With HISS, we obtain for the (11-20) surface of LaPbSbO6 [P312] (5.5 Å film) a calculated band gap of 3.87 eV. With HSE06, we obtain for the (010) surface of Rb2CuTaSe4 [Fddd] (17.3 Å film) an ionization potential of 5.02 eV.